crystal & system & theory & remark & result \\
\hline
formation of TiCl(NH₂)₃ and Ti(NH₂)₄ from HCl and Ti(NH₂)₃(NHTi(NH₂)₃) in an aqueous medium & undissociated molecules at 1 mol/L in pure water, no explicit solvent & ωB97M-V/SMD//B3LYP-D4 & checked against only a few measurements & ΔG at 25 °C -95.5 kJ/mol; ΔE_rxn (electronic) -81.8 kJ/mol \\
otherwise H-covered Ge(001)-2×1 under −1.5% in-plane strain & reaction Cl* + H* → HCl(g) (recombinative desorption; both atoms leave one Ge atom) with both atoms from the first of two neighbouring top atoms that aren't dimerised (GeH-Cl and GeH-H), 2.48 nm² cell & ωB97M-V//r2SCAN+rVV10 & not checked against measurements & overall reaction energy, products separated 1.59 eV; energy change of reaction up to the adsorbed products 1.44 eV; energy of desorption of the gaseous product 0.15 eV \\